First-principles data

crystal  system  functional  remark  distance from the attacked Sr to the leaving O [Å]  distance from the attacked Sr to the molecule's Cl [Å]  distance from the molecule's Cl to the transferred H [Å]  distance from the leaving O to the transferred H [Å]
a-SrTiO$_{3}$  reaction Sr-O + HCl → Sr-Cl + H-O of one molecule with one Sr-O bond, at one 2.66 Å bond picked for a low transition state, with the attacked Sr bonded to 7 O, and the leaving O to 1 Ti and 3 Sr at angles of 81°, 107° and 136° to the bond, in the product  r2SCAN+rVV10  a learned potential made the glass; other bonds change too; the molecule falls apart with no barrier  3.30  2.95  4.27  1.01